Calculated properties

| Crystal | Space group | Theory | Lowest optical phonon frequency [1/cm] | Maximum zone-center phonon frequency with LO-TO splitting [1/cm] | ν(Na) for oscillation in unison with its own images [1/cm] |
|---|---|---|---|---|---|
| NaGeP | R3m, rhombohedral | r2SCAN+rVV10 | 105 | 377 | 126 |